Calculated properties

crystal	system	method	number of broken back bonds in the cell
ZrN (100) surface, bare before adsorption, with 4.8 × 10¹⁴ Cl atoms/cm² adsorbed	0.84 nm² surface cell	r2SCAN+rVV10	0